DFT results

Within r²SCAN, Au₄Zn₂AlSn (space group R3̄m) is found to have a volume-normalized absorption cross section of a small nanosphere in water (400–700 nm) of 11 μm²/μm³ and a volume-normalized absorption cross section of a small nanosphere in water (700–1350 nm) of 1.6 μm²/μm³.